[RPBE//rev-vdW-DF2] reaction Al(CH3CH(CH2)CH3)(acac)* → Al(acac)* + CH3CH(CH2)CH3* on Al-terminated NiAl(100), acac: acetylacetonate (remark: this method puts whole depositions too far uphill): reaction energy (each species adsorbed separately) = 0.55 eV